First-principles data

CaFCl, neutral Ca vacancy (next to 6 Cl) in a sheet, 36-atom cell / DFT (PBE) / thickness t measured between outermost atomic centres: 11.19 Å / mean outward relaxation of the nearest neighbours around the defect: 0.163 Å / maximum change in position of a host atom: 0.711 Å
tetragonal ordered AlSb0.25As0.75 (P-42m), Al_As⁰ (site 2 of 2), +1.5% biaxial strain in the (001) plane, 64-atom supercell / hybrid DFT (HSE06) (remark: doubtful) / total spin magnetic moment of the cell: 2 μB
L11 NiCu (R-3m), (11-20) face, 3.8-Å-thick slab / DFT (PBEsol) / surface energy per unit area: 2.82 J m-2
Mo, (001) face, 11.0-Å-thick slab / RPBE / density of states N(E) averaged over approximately EF ± 0.2 eV: 0.950 states/eV per atom
orthorhombic As1 Mo1 P1 (Cmc2_1), (010) face, 5.8-Å-thick slab / DFT (r2SCAN) (remark: doubtful: it includes the strain energy of another functional's geometry) / surface energy per unit area: 1.06 J m-2
cubic Bi1 Ca6 N2 Si1 (Fm-3m), Bi_Si⁰, 40 atoms per supercell / DFT (r2SCAN) / mean outward relaxation of the nearest neighbours around the defect: 0.053 Å / maximum change in position of a host atom: 0.053 Å
orthorhombic ordered Zr0.5Ti0.5Si (Pmn2_1), (010) face, 6.8-Å-thick slab / DFT (PBEsol) / calculated VBM–CBM gap: 0.00 eV
4H hexagonal Ag, (0001) face, 11.8-Å-thick slab / PBE+rVV10L / vacuum work function: 4.59 eV; vs experiment: Ag (phase not stated): work function 4.5 eV (approximate value, before Cs deposition)